First-principles data

ordered Si0.5Ge0.5 (R-3m), -1.5% (0001) biaxial strain by MACE-MPA-0 (machine-learned potential) → energy relative to the unstrained cell 5.716 meV/atom, mean in-plane stress, positive in tension -2.890 GPa
MoPt2-type VPt2 (Immm), -2.25% biaxial strain in the (010) plane by r2SCAN meta-GGA (remark: without LO-TO splitting) → top optical phonon 232 cm⁻¹